{"compound": "A-lanthanum sesquioxide", "system": "hafnium-on-lanthanum substitution adjacent to a missing lanthanum atom, charge +1, spin 1/2, about C1 symmetry, nucleus: La with 7 O at 2.28 to 2.80 Å, 4.0 Å from the atom with the most spin", "method": "HSE06", "remark": "a lower, rearranged state exists; the isotropic part lacks core polarization", "¹³⁹La A-tensor principal component (smallest in magnitude) [MHz]": -1.78, "principal ¹³⁹La hyperfine coupling of second-largest magnitude [MHz]": -4.34, "¹³⁹La A-tensor principal component (largest in magnitude) [MHz]": -4.70}